Computed values

[HSE06@PBE] GeO8Zr3 in I-42m, #121, +2% uniaxial strain along [110]: computed E_gap = 5.85 eV
[DFT (PBEsol)] Ge2HfSi2Ti3 in Pm, #6: V/N = 15.6 A^3/atom